Calculated properties

Compound; Space group; Case; Functional; Remark; Result; experiment
SrAlZn2Si2; P-3m1; -; HSE06; without LO-TO splitting; top optical phonon 254 cm⁻¹; -
monoclinic YAgS2; P2/m; -; HISS+SOC; -; computed band gap 3.46 eV; -
rhombohedral La2Co3Ge; R-3m; -; PET-OMat-S (machine-learned potential); -; lowest optical phonon at the zone centre (negative if imaginary) 36.37 cm⁻¹; -
Au2CdPbS2Se2; Fmm2; -; HSE06; -; energy of formation -0.18 eV per atom; -
cubic LuCu4In; F-43m; -; r²SCAN+SOC; -; density of states within about 0.2 eV of the Fermi level 0.102 states/eV per atom; -
cubic Ag3AsSe4; P-43m; (111) plane strained biaxially by -1.6%; r2SCAN; -; "lattice constant a 5.913 Å; density 5.743 g/cm³; mean distance to the nearest neighbour 2.473 Å; shortest distance from As to its first shell of neighbours 2.387 Å; longest distance from As to its first shell of neighbours 2.393 Å; strain normal to the (111) plane 1.869 %"; -
rhombohedral Ta2BeCo3; R-3m; -; HSE06; -; energy of formation 0.09 eV per atom; -
monoclinic CSi3; P2/m; -; r2SCAN; -; volume 13.6 Å³ per atom; -
tetragonal Ag2CdZrS4; I-42m; (100) plane strained biaxially by -1.5%; r2SCAN; without LO-TO splitting; top optical phonon 363 cm⁻¹; -
RuRh3; I4/mmm; -; PET-MAD-S 1.6 (machine-learned potential); -; "elastic constant C44 197.2 GPa; Poisson's ratio (Hill average) 0.242; longitudinal speed of sound in a polycrystal 6.098 km/s; transverse speed of sound in a polycrystal 3.556 km/s; elastic Debye temperature 492.2 K"; Rh0.75Ru0.25 (alloy, Fm-3m): Debye temperature = 396.9 K (calorimetric, from 1.4 to 4.2 K data, low-temperature specific heat)
Cd3HgO4; Pm-3m; -; r2SCAN; -; density of states within about 0.2 eV of the Fermi level 0.105 states/eV per atom; -
trigonal Cd2Hg4STe5; P3m1; +0.5% strain applied along the [1-100] axis; r2SCAN; -; mean transverse strain -0.192 %; -
rhombohedral NaNS3; R-3c; -; HSE06; -; computed band gap 0.00 eV; -
orthorhombic WPt2Cu; Pmmm; -; PET-MAD-S 1.6 (machine-learned potential); -; energy of formation -0.25 eV per atom; -
rhombohedral Bi3AsSe6; R3m; (0001) plane strained biaxially by +1%; r²SCAN+D3(BJ); -; strain normal to the (0001) plane -1.079 %; -
rhombohedral MgCdHg3Se5; R3m; -; TASK; -; mean electron mass 0.06 electron masses; -